Computed values

With one-shot HSE06 on r2SCAN+rVV10 orbitals and geometries, we obtain for an unsupported (101) nanosheet comprising 6 cationic layers of t-HfO<sub>2</sub> (P42/nmc) (indices based on a 3.6 × 3.6 × 5.2 Å unit cell, 1×2 in-plane supercell, no adsorbates) (remark: not checked against measurements) a parent bulk phase energy with the monoclinic (P21/c) bulk set to zero of 155.5 meV per cation.

With PBEsol on r2SCAN+rVV10 geometries, we obtain for a free-standing ZrO<sub>2</sub> slab (parent phase: polar orthorhombic Pca21, orientation: (111), cation layers: 2) (polar axis along c, 4 H<sub>2</sub>O adsorbed on each surface per 46 Å² cell) (remark: not checked against measurements) a parent bulk phase energy with the monoclinic (P21/c) bulk set to zero of 52.3 meV per cation.

With one-shot HSE06 on r2SCAN+rVV10 orbitals and geometries, we obtain for an m-Hf<sub>0.5</sub>Zr<sub>0.5</sub>O<sub>2</sub> (001) slab in vacuum (P21/c, 2 cation layers) (Hf planes alternating with Zr planes, no capping or adsorbates) (remark: not checked against measurements) a parent bulk phase energy with the monoclinic (P21/c) bulk set to zero of 0.1 meV per cation.